Calculated properties

gaseous GeMe2(iPr), name: isopropyldimethylgermanium | binary-encounter-Bethe (BEB) theory on G0W0 levels//ωB97X-D3(BJ) (remark: not checked against measurements) | Maxwellian-averaged ionization rate coefficient at an electron temperature of 2 eV: 8.2e-16 m³/s | Maxwellian-averaged ionization rate coefficient at an electron temperature of 3 eV: 5.3e-15 m³/s | Maxwellian-averaged ionization rate coefficient at an electron temperature of 5 eV: 3e-14 m³/s | Maxwellian-averaged ionization rate coefficient at an electron temperature of 10 eV: 1.5e-13 m³/s
a-InZnO (In:Zn = 2:1), O atom (bonded to 3 In and 1 Zn; 3.93 Å from the defect) at interstitial H (charge -1; as H on metal; nearest metals In at 1.8 Å, In at 2.1 Å, In at 2.4 Å, Zn at 3.0 Å and Zn at 3.1 Å) | LAK on r²SCAN geometries (remark: such values missed their lab check; a learned potential made the glass; usually not the lowest form at this charge) | C_Q (e²qQ/h) of ¹⁷O: -2.34 MHz
second transition state in the aqueous cleavage of the Si-C bond of Si(OH)2-CH2 in the ring Si(OH)2CH2(SiH2CH2)2 (a cluster model of SiC or SiCO) by HF, 3 further explicit waters, etchant at 1 mol/L, associative path; at this point: Si-C breaks and 2 H transfers | ωB97M-V/SMD//B3LYP-D4 | Si–C(leaving group) Wiberg bond index: 0.15 | IAO net charge q(Si) of the central atom: 1.84 e | q_IAO(leaving C): -1.23 e
o-hafnium oxide (#29), N_O–F_O, charge +1, spin 1/2, on the O site with 3 Hf at a mean 2.10 Å and the O site with 3 Hf at a mean 2.10 Å, about C1 symmetry, nucleus: Hf with 6 O at 2.03 to 2.28 Å and 1 N at 2.20 Å, 2.2 Å from the atom with the most spin | hybrid DFT (HSE06) (remark: the electron may be partly the host's own; the isotropic part lacks core polarization) | principal component of A(¹⁷⁷Hf) with the smallest absolute value: -19.6 MHz | hafnium-177 hyperfine interaction tensor eigenvalue with the middle absolute value: -20.2 MHz | ¹⁷⁷Hf principal hyperfine coupling constant (largest in magnitude): -21.2 MHz
boron nitride (#216), (111) cleavage, complementary B- and N-terminated surfaces, initial interplanar distance 1.56 Å at the cleavage plane | r²SCAN+rVV10 on r²SCAN geometries (remark: not checked against measurements) | maximum traction under rigid separation (estimated at the r2SCAN peak-traction opening): 101.4 GPa
InAs (F-43m), under a constant hydrostatic tension of 2 GPa, in tension along [111], other stresses relaxed, stress and strain counted from the hydrostatic state | DFT (r2SCAN) | true stress in tension at 14.1% strain: 8.03 GPa | true stress in tension at 15% strain: 8.03 GPa | true stress in tension at 16.2% strain: 7.73 GPa | true stress in tension at 17.5% strain: 7.30 GPa
bare Pt(111), surface Pt atom (bonded to 9 Pt, and to Si of the adsorbate; 0.2 Å above the adsorbate-free surface's top heavy atom) beside the adsorbed product of the step SiHMe3 → SiMe3* + H*, coverage 0.94 per nm² | RPBE ΔSCF on r²SCAN+rVV10 geometries (remark: its lab check passed, but had no case like this; the program warned about the relaxation's electronic state; the product may have lower forms) | binding energy of the Pt 4f7/2 photoemission line (zero at the Fermi level, calibrated using one measured line): 71.32 eV | Pt 4f7/2 binding energy shift relative to the substrate peak: 0.26 eV
gaseous dicobalt octacarbonyl (Co2(CO)8), C atom (bonded to O and 2 Co; one of 2 alike), free molecule | r²SCAN on r²SCAN+rVV10 geometries | Bader charge on C in the ground state: 0.88 e | net Bader charge of the core-ionized carbon atom, core-hole charge included: 0.24 e